DFT results

## (11$\bar{2}$3) ruthenium grain boundary containing an interstitial oxygen impurity in cavity 2
r²SCAN (VASP, on a learned potential's structure, cutoff ev: 450, mesh ang: 32, semicore: True) results
segregation energy per defect: -1.90 eV

## S-doped Cu Σ5(210) GB (interstitial site 1 + loose-site substitution)
r²SCAN (our DFT code, on a learned potential's structure, grain ang: 15, mesh ang: 32, relaxed ang: 10) results
segregation energy per defect: -1.30 eV